Calculated properties

compound  symmetry  case  functional  result
FeTa3  No. 223  -  PET-OMat-S (machine-learned potential)  K0 198 GPa
PtTiSe2Te2  No. 156  -3% uniaxial deformation along [1-100]  rev-vdW-DF2  calculated energy band gap 0.00 eV